First-principles data

At the r²SCAN level, Ge6 Rh7 Zr4 [Im3̄m] shows a highest phonon energy ħω_max of 36 meV.
According to r²SCAN, orthorhombic palladium monogermanide has a highest phonon energy ħω_max of 29 meV.
According to r²SCAN, Mo5 Nb1 [Cmmm] has a highest phonon energy ħω_max of 34 meV.
According to r²SCAN, Ga2 Pt2 Sc1 Y1 [P3̄m1] has a highest phonon energy ħω_max of 33 meV.